Calculated properties

Task: estimate the DFT (PBEsol) result for Lu3Pd2Ga9 (#71).
Answer: atomic volume 17.1 Å3/atom

Task: estimate the HSE06 hybrid DFT result for Lu(SeO3)F (P21/c).
Answer: formation enthalpy -2.41 eV per atom